Computed values

With r²SCAN, we obtain for Co6InAs4 [P-6m2] a mean Bader charge (Co) of 0.17 e, a mean Bader charge (In) of 0.83 e and a mean Bader charge (As) of -0.46 e.